DFT results

wurtzite MgO in P63mc, (10-10) surface, 17.2 Å film | PBEsol | surface energy per unit area 1.41 J m⁻²; vs expt.: MgO (Fm-3m): mean surface energy = 1.2 J/m² (298 K)
Co1 Ge2 Pd1 in #31, (1 0 0) surface plane, d_slab = 10.2 Å | revPBE (remark: doubtful: it includes the strain energy of another functional's geometry) | surface energy per unit area 1.21 J m⁻²
C11b Cr2Al, (1 0 0) surface plane, d_slab = 4.4 Å | PBEsol (remark: doubtful) | surface energy per unit area 3.31 J m⁻²
C1 Nb2 S1 in #44, (0 1 0) surface plane, d_slab = 7.9 Å | PBE | surface energy per unit area 2.26 J m⁻²
Pt1 Si1 Zr1 in #62, (0 1 0) surface plane, d_slab = 5.9 Å | PBEsol (remark: doubtful: it includes the strain energy of another functional's geometry) | surface energy per unit area 2.50 J m⁻²
baddeleyite (zirconium(IV) oxide), (0 1 0) surface plane, d_slab = 10.5 Å | r²SCAN | surface energy per unit area 2.58 J m⁻²; vs expt.: ZrO2 (monoclinic, P21/c): mean surface energy = 3.4 J/m² (surface enthalpy, anhydrous surface, averaged over facets, calorimetry on nanoparticles)
Al1 Cu1 in #166, (10-10) surface plane, d_slab = 4.8 Å | AM05 (remark: doubtful: it includes the strain energy of another functional's geometry) | surface energy per unit area 1.44 J m⁻²
Re1 Si1 Zr1 in #189, (10-10) surface plane, d_slab = 18.0 Å | r²SCAN (remark: doubtful: it includes the strain energy of another functional's geometry) | surface energy per unit area 2.90 J m⁻²
half-Heusler MnCoSb, (1 1 0) surface plane, d_slab = 4.1 Å | MACE-MPA-0 (machine-learned potential) | surface energy per unit area 1.18 J m⁻²
Bi1 O2 Y2 in #139, (1 0 0) surface plane, d_slab = 5.8 Å | PBE | surface energy per unit area 0.93 J m⁻²
In2 N1 P1 in #156, (11-20) surface plane, d_slab = 3.9 Å | PBE | surface energy per unit area 0.35 J m⁻²
PdNiSi2 in P21, (100) surface, 4.5 Å film | LDA | surface energy per unit area 1.24 J m⁻²